compound	system	functional	remark	Al 2p3/2 BE (vs. E_vac of the adsorbate-free surface, one-point calibration to experiment) [eV]
AlN(101̄0) (clean surface)	surface Al atom (bonded to 3 N, and to N of the adsorbate; level with the adsorbate-free surface's top heavy atom; one of 2 alike) beside the adsorbed product of the step N2H4 → NHNH2* + H* (N2H4 dissociates at a bond to H), surface concentration Γ = 1.08 nm⁻²	PBEsol ΔSCF on r2SCAN+rVV10 geometries	its lab check passed, but had no case like this; its calibration, in a metal, may not carry over; the product may have lower forms	77.76